Computed values

* clean GaN (10-10), reaction NH2N(CH3)2(g) → NH2* + N(CH3)2* (dissociative adsorption; NH2 goes to the N atom and N(CH3)2 to the Ga atom) at two top atoms that surface each other across a trough (bare Ga and bare N), 1.32 nm² surface cell: r2SCAN+rVV10 N-N distance at the transition state (a bond that the reaction forms) 1.91 Å, N-Ga distance at the transition state (a bond that the reaction forms) 1.98 Å, N-N distance at the transition state (a bond that the reaction breaks) 2.05 Å, lower bound on the transition state's imaginary frequency 383 cm-1